- HF binding to [TiF(OH)(H$_2$O)$_4$]²⁺ in water (giving [TiF$_2$(H$_2$O)$_4$]²⁺ + H$_2$O): r2SCAN-D4/SMD//B3LYP-D4 with 12 explicit outer waters (remark: not checked against measurements, and ωB97M-V/SMD's mean absolute error on binding constants is 1.8 log units; a structure keeps a stray imaginary mode) log_10 K (25 °C) 0.7
- low-density amorphous InGaZnO$_4$ (5.24 g/cm³), In atom (neighbours O at 1.98, 2.06, 2.11 and 2.20 Å; nearest metal Ga at 3.34 Å; 4.55 Å from the defect) at an O vacancy (charge +1; the missing O was bonded to 2 Ga and 2 Zn; nearest metals Ga at 1.7 Å, Ga at 1.9 Å, Zn at 2.5 Å, Zn at 3.3 Å and Zn at 3.7 Å): r²SCAN (remark: not checked against measurements; a learned potential made the glass; this method's Ga and In couplings were 30 to 70% too small in two measured radicals; the isotropic part lacks core polarization; this form is never the stable one in HSE06) isotropic ¹¹⁵In HFCC 78.5 MHz, ¹¹⁵In A-tensor principal value (smallest by absolute value) 75.7 MHz, principal ¹¹⁵In hyperfine coupling constant of intermediate magnitude 76.4 MHz, largest-magnitude principal value of the ¹¹⁵In hyperfine tensor 83.5 MHz
- the gas-phase dissociative electron attachment e⁻ + SiH2Cl2 → SiHCl2 + H⁻: PBE0-D3(BJ)//ωB97X-D3(BJ) (remark: not checked against measurements) thermodynamic threshold energy at 0 K 3.09 eV
- P at the Σ5 (001) twist grain boundary in bcc Mo, substituting for Mo, 2.01 solute atoms per nm²: LAK + Landauer transport (remark: the same calculation in r2SCAN missed its lab check on pure metals' clean boundaries; the solute changed the boundary's structure; may not be converged) ΔRA relative to the clean boundary -0.020 fΩ m², areal resistance 1.17 fΩ m², 1 − T̄ (T̄ = mean electron transmission probability) 58.2 %, conductance per area from the Landauer formula 0.4994 ×10¹⁵ S/m²
- CaPt$_2$Ge$_2$ (P4/nmm), r2SCAN-optimized geometry: HSE06 + Boltzmann transport with a constant mean free path (remark: not checked against measurements) transverse orbital magnetoresistance Δρ/ρ at Bλ = 100 T nm (averaged over three axes) 2.9 %, transverse orbital magnetoresistance Δρ/ρ at Bλ = 1000 T nm (averaged over three axes) 74 %, orbital LMR at B × MFP = 100 T nm (mean of three axes) 0.82 %, orbital LMR at B × MFP = 1000 T nm (mean of three axes) 13 %
- H$_2$O on amorphous SiO$_2$ bearing 2.1 nm⁻² –OSi(CH3)3 and 2.1 nm⁻² OH, not dissociated, surface concentration 0.69E14 cm-2: RPA@PBEsol//r2SCAN+rVV10 (remark: not checked against measurements; distant slab atoms move, so it may depend on the cell's size; one small patch, and a learned potential made the glass; the surface is metastable, as it has a lower form) adsorption energy, defined as E(adsorbate/surface) − E(surface) − E(free adsorbate) -0.48 eV
- La interstitial in a-Al$_2$O$_3$, q = +1 e, Fermi level in mid-gap, arithmetic mean over the global-minimum sites of the cells: r2SCAN+rVV10 on r2SCAN geometries (remark: not checked against measurements; a learned potential made the glass; charge or spin leaves the guest in some cells) dissolution energy relative to bulk La -1.42 eV, solution energy relative to an isolated La atom -5.64 eV
- joint attack of aqueous H$_3$PO$_4$ and H$_3$O⁺ on cluster-modeled low-k organosilicate (Si(OSiH$_3$)$_2$(CH$_3$)-OSiH$_3$) with Si-O bond rupture, direct reaction with 1 M pre-associated etchant without forming an adduct, 3 extra explicit solvent waters: LC-ωPBE-D3(BJ)/SMD//B3LYP-D4 (remark: this method missed its lab check; the change with temperature is unreliable) log10(k$_{Eyring}$/s⁻¹) per bond at 80 °C with 1 mol/L pre-associated etchant 1.7, log10(k$_{Eyring}$/s⁻¹) per bond at 160 °C with 1 mol/L pre-associated etchant 2.0
- a-In–Ga–Zn–O with cation ratio In:Ga:Zn = 1:3:6, Zn atom (bonded to 4 O; 3.81 Å from the defect) at an O vacancy (charge 0; the missing O was bonded to 1 Ga and 2 Zn; nearest metals Ga at 1.5 Å, Zn at 1.6 Å, Zn at 2.6 Å, Ga at 2.9 Å and Zn at 3.7 Å): r²SCAN (remark: such values missed their lab check; a learned potential made the glass; includes a lasting rearrangement of the glass) ⁶⁷Zn NMR quadrupolar coupling parameter C_Q 16.9 MHz, asymmetry parameter η of the electric field gradient tensor 0.49
- the reaction CH2N* → CH2* + N* on Ru(10-15): optB88-vdW//rev-vdW-DF2 (remark: not checked against measurements) ΔE$_r$ (each adsorbed species calculated separately) -0.31 eV
- clean (110) surface of tungsten, MoCl5 adsorbed on a full inhibitor layer of dichlorodimethylsilane (bound by SiMe2Cl2 → SiC2H6* + 2 Cl*; 2.0 per nm²), surface cell area 1.48 nm²: transition-state theory on rev-vdW-DF2//r2SCAN+rVV10 (remark: not checked against measurements; the inhibitors move aside, over an unknown barrier; with estimated vibrations) activation energy of non-dissociative desorption at 400 °C (Arrhenius) 2.08 eV, log10 of the first-order rate constant for molecular desorption in s⁻¹ at 250 °C -1.4, log10 of the first-order rate constant for molecular desorption in s⁻¹ at 400 °C 3.1, log10 of the first-order rate constant for molecular desorption in s⁻¹ at 550 °C 5.9
- wurtzite ZnO co-doped with Li (25% of cation sites) and B (25% of cation sites), relaxed lattice parameters and positions (zero stress), one Zn$_{24}$Li$_{12}$B$_{12}$O$_{48}$ SQS, no configurational averaging: r2SCAN+rVV10 cell volume normalised by the number of cation sites 20.01 Å³, c/a ratio 1.605, mean wurtzite internal parameter u 0.3881